{"formula": "HfFeS2", "sg": "P-31m, No. 162", "xc": "AM05+SOC", "remark": "not the ground state; doubtful: it includes the strain energy of another functional's geometry", "energy of mixing from HfS and FeS in the P63/mmc structure [meV/atom]": 107.6}